With r2SCAN, we obtain for an O atom (bonded to 3 Ga and 1 Zn; 2.54 Å from the defect) at interstitial H (charge +1; as a hydroxyl; nearest metals Ga at 2.4 Å, In at 2.6 Å, Ga at 2.8 Å, Ga at 2.9 Å and Zn at 3.0 Å) in InGaZnO4 in the amorphous phase (remark: not checked against measurements; a learned potential made the glass; includes a lasting rearrangement of the glass; without the cell's charged background, about 0.2 eV higher per unit of positive charge; with the core hole its sign may differ) an initial-state O 1s core-level binding energy shift relative to the O average in the defect-free film of 0.25 eV and a ΔEB(O 1s, initial state) with respect to the same site in the defect-free cell of -0.10 eV.